Calculated properties

crystal & system & method & remark & result \\
\hline
non-crystalline In-Ga oxide of metal composition In:Ga = 1:5 & O atom (bonded to 3 Ga; 3.64 Å from the defect) at interstitial H (charge -1; as a hydroxyl; nearest metals Ga at 2.5 Å, Ga at 2.5 Å, Ga at 2.6 Å, Ga at 2.6 Å and Ga at 3.0 Å) & LAK on r²SCAN geometries & such values missed their lab check; a learned potential made the glass; metals trap two of the electrons, and in HSE06 such forms are almost never as stable as charge +1 & ¹⁷O quadrupole coupling constant (C_Q) 4.90 MHz \\
amorphous multicomponent oxide with In, Ga and Zn cations in a mole ratio of 2:3:1 & O atom (bonded to 1 In and 2 Ga; 3.29 Å from the defect) at an O vacancy holding two H (charge +2; as one H on metal and a hydroxyl; the missing O was bonded to 1 In and 2 Ga; nearest metals Ga at 1.8 Å, In at 2.2 Å, Ga at 2.5 Å, Ga at 3.4 Å and Ga at 3.8 Å) & LAK on r²SCAN geometries & such values missed their lab check; a learned potential made the glass & ¹⁷O quadrupole coupling constant (C_Q) 4.63 MHz \\
amorphous multicomponent oxide with In, Ga and Zn cations in a mole ratio of 2:1:3 & O atom (bonded to 1 In, 1 Ga and 2 Zn at 1.82 to 2.14 Å), non-defective cell, melt-quench realization 5 & HSE06 on r²SCAN geometries & such values missed their lab check; a learned potential made the glass & ¹⁷O quadrupole coupling constant (C_Q) -1.94 MHz \\
amorphous multicomponent oxide with In, Ga and Zn cations in a mole ratio of 1:4:1 & O atom (bonded to 2 Ga and 1 Zn; 3.33 Å from the defect) at an O vacancy (charge +2; the missing O was bonded to 2 Ga and 1 Zn; nearest metals Ga at 1.6 Å, Ga at 2.4 Å, Zn at 2.7 Å, Ga at 3.0 Å and Ga at 3.5 Å) & r²SCAN & such values missed their lab check; a learned potential made the glass; includes a lasting rearrangement of the glass & ¹⁷O quadrupole coupling constant (C_Q) 4.05 MHz; EFG asymmetry parameter η 0.16 \\
amorphous multicomponent oxide with In, Ga and Zn cations in a mole ratio of 3:2:1 & O atom (bonded to 3 In; 2.84 Å from the defect) at interstitial H (charge -1; as a hydroxyl; nearest metals Ga at 2.3 Å, In at 2.3 Å, In at 2.6 Å, In at 2.9 Å and Ga at 2.9 Å) & r²SCAN & such values missed their lab check; a learned potential made the glass; it may ionize in a larger cell; metals trap two of the electrons, and in HSE06 such forms are almost never as stable as charge +1 & ¹⁷O quadrupole coupling constant (C_Q) 5.58 MHz; EFG asymmetry parameter η 0.14 \\
non-crystalline In-Zn oxide of metal composition In:Zn = 2:1 & O atom (bonded to 3 In and 1 Zn; 2.73 Å from the defect) at an O vacancy with one H 3.8 Å away (charge -1; as H on metal; the missing O was bonded to 3 In and 1 Zn; the metals nearest to the vacant site are Zn at 1.8 Å, In at 1.8 Å, In at 2.2 Å, Zn at 2.9 Å and In at 3.2 Å) & HSE06 on r²SCAN geometries & such values missed their lab check; a learned potential made the glass; it may ionize in a larger cell; metals trap two of the electrons, and in HSE06 such forms are almost never as stable as charge +1 & ¹⁷O quadrupole coupling constant (C_Q) -2.30 MHz \\
amorphous In-Ga-Zn oxide (In:Ga:Zn = 4:1:1) & O atom (bonded to 3 In and 1 Ga at 1.96 to 2.44 Å), defect-free, quenched sample 6 & HSE06 on r²SCAN geometries & such values missed their lab check; a learned potential made the glass & ¹⁷O quadrupole coupling constant (C_Q) 3.67 MHz \\
non-crystalline Ga-Zn oxide of metal composition Ga:Zn = 1:2 & O atom (bonded to 1 Ga and 2 Zn; 2.95 Å from the defect) at an O vacancy (charge +2; the missing O was bonded to 1 Ga and 3 Zn; nearest metals Ga at 1.8 Å, Zn at 2.2 Å, Zn at 2.3 Å, Zn at 2.3 Å and Zn at 3.1 Å) & HSE06 on r²SCAN geometries & such values missed their lab check; a learned potential made the glass & ¹⁷O quadrupole coupling constant (C_Q) 6.18 MHz \\
amorphous In-Ga-Zn oxide (In:Ga:Zn = 1:3:6) & O atom (bonded to 2 Ga and 2 Zn at 1.86 to 2.16 Å), defect-free, quenched sample 5 & r²SCAN & such values missed their lab check; a learned potential made the glass & ¹⁷O quadrupole coupling constant (C_Q) 4.33 MHz; EFG asymmetry parameter η 0.54 \\
non-crystalline In-Ga oxide of metal composition In:Ga = 1:2 & O atom (bonded to 3 In and 1 Ga; 2.88 Å from the defect) at an O vacancy (charge +2; the missing O was bonded to 2 Ga; nearest metals Ga at 2.2 Å, Ga at 2.7 Å, Ga at 2.9 Å, In at 3.4 Å and In at 3.5 Å) & r²SCAN & such values missed their lab check; a learned potential made the glass & ¹⁷O quadrupole coupling constant (C_Q) 2.59 MHz; EFG asymmetry parameter η 0.71 \\
non-crystalline Ga-Zn oxide of metal composition Ga:Zn = 2:1 & O atom (bonded to 2 Ga and 1 Zn; 3.63 Å from the defect) at interstitial H (charge -1; as a hydroxyl; nearest metals Ga at 2.3 Å, Zn at 2.5 Å, Ga at 2.7 Å, Zn at 2.8 Å and Ga at 2.9 Å) & r²SCAN & such values missed their lab check; a learned potential made the glass; metals trap two of the electrons & ¹⁷O quadrupole coupling constant (C_Q) 3.74 MHz; EFG asymmetry parameter η 0.37 \\
amorphous multicomponent oxide with In, Ga and Zn cations in a mole ratio of 10:1:1 & O atom (bonded to 4 In at 2.09 to 2.35 Å), non-defective cell, melt-quench realization 5 & r²SCAN & such values missed their lab check; a learned potential made the glass & ¹⁷O quadrupole coupling constant (C_Q) 2.86 MHz; EFG asymmetry parameter η 0.63 \\
amorphous multicomponent oxide with In, Ga and Zn cations in a mole ratio of 3:1:2 & O atom (bonded to 1 In and 2 Zn; 3.57 Å from the defect) at an O vacancy with one H 2.8 Å away (charge -1; as H on metal; the missing O was bonded to 1 In, 1 Ga and 2 Zn; the metals nearest to the vacant site are Ga at 1.5 Å, In at 1.8 Å, Zn at 2.7 Å, Zn at 2.9 Å and Zn at 3.0 Å) & r²SCAN & such values missed their lab check; a learned potential made the glass; it may ionize in a larger cell; metals trap two of the electrons, and in HSE06 such forms are almost never as stable as charge +1 & ¹⁷O quadrupole coupling constant (C_Q) 4.05 MHz; EFG asymmetry parameter η 0.05 \\
InGaZnO$_{4}$ quenched into the amorphous state at 3 K ps⁻¹ & O atom (bonded to 2 In and 1 Ga; 2.89 Å from the defect) at an O vacancy holding one H (charge +1; as H on metal; the missing O was bonded to 2 In and 2 Zn; nearest metals Zn at 1.9 Å, In at 2.0 Å, Zn at 2.3 Å, In at 2.4 Å and Ga at 3.4 Å) & LAK on r²SCAN geometries & such values missed their lab check; a learned potential made the glass & ¹⁷O quadrupole coupling constant (C_Q) 3.09 MHz \\
non-crystalline In-Zn oxide of metal composition In:Zn = 1:3 & O atom (bonded to 4 In; 3.11 Å from the defect) at interstitial H (charge +1; as a hydroxyl; nearest metals Zn at 2.3 Å, Zn at 2.5 Å, In at 2.8 Å, In at 2.8 Å and In at 3.0 Å) & LAK on r²SCAN geometries & such values missed their lab check; a learned potential made the glass; includes a lasting rearrangement of the glass & ¹⁷O quadrupole coupling constant (C_Q) -1.88 MHz \\
amorphous Ga-Zn oxide (Ga:Zn = 1:5) & O atom (bonded to 1 Ga and 2 Zn; 3.22 Å from the defect) at interstitial H (charge +1; as a hydroxyl; nearest metals Zn at 2.3 Å, Zn at 2.4 Å, Zn at 2.4 Å, Ga at 2.6 Å and Zn at 3.1 Å) & LAK on r²SCAN geometries & such values missed their lab check; a learned potential made the glass; includes a lasting rearrangement of the glass & ¹⁷O quadrupole coupling constant (C_Q) 3.91 MHz \\